Simulation summary

Compound; Symmetry; System; Method; Remark; Result
MgHf₂Pt₂; Immm, No. 71; -; AM05; -; density of states within about 0.2 eV of the Fermi energy 0.750 states/eV per atom
NaLi₂N₉; C2/m, No. 12; -; HSE; -; calculated Eg 5.13 eV
VRuF₆; R-3, No. 148; -; GGA-PBEsol; -; bulk modulus K 36 GPa
Ni3C; R-3c; +1% uniaxial strain along [11-20]; MACE-MPA-0 (machine-learned potential); -; average volume per atom 9.8 Å3/atom
Ba₄BiAsO₈; Cmmm, No. 65; -0.75% uniaxial strain along [100]; HSE; -; "calculated smallest direct gap 3.226 eV; energy difference ΔE with respect to the unstrained lattice 0.382 meV per atom; uniaxial stress (tension positive) -0.997 GPa"
HfTiPt₂W₂; Imm2, No. 44; on the lattice of HfTiNi2W2; GGA-PBEsol; without LO-TO splitting; highest optical phonon frequency at Γ 335 cm^-1
PdIn₂; Fm-3m, No. 225; -; r²SCAN; without LO-TO splitting; highest optical phonon frequency at Γ 150 cm^-1
CuO (cupric oxide); P4₂/mmc, No. 131; -; GGA-PBEsol; -; "density of states within about 0.2 eV of the Fermi energy 0.557 states/eV per atom; average band velocity magnitude at EF 2.968 10⁵ m/s; Drude plasma energy ħω_p averaged over directions 3.716 eV; basal-plane Drude plasma energy ħω_p 3.119 eV; intraband plasma energy for polarisation parallel to the c axis 4.686 eV; ρ × λ (directional average) 11.78 10⁻¹⁶ Ω m²"
BaAl₂O₄ (barium aluminate); P6₃22, No. 182; -; GGA-PBEsol; without LO-TO splitting; highest optical phonon frequency at Γ 957 cm^-1
CsAgC₂; P4/mmm, No. 123; -; GGA-PBEsol; -; average volume per atom 29.5 Å3/atom
Mg₃ZnTe₄; P-43m, No. 215; -; HSE; -; calculated smallest direct gap 2.760 eV
La2Pt3Si; Pmm2; -; GGA-PBEsol; -; bulk modulus K 114 GPa